{"compound": "KCuC2", "space_group": "P4_2/mmc", "system": "rubidium replacing potassium, sublattice concentration 1/8", "method": "HSE06", "computed maximum bandgap in the neighbourhood of the Fermi energy [eV]": 3.134, "computed highest occupied to lowest unoccupied eigenvalue gap [eV]": 3.134}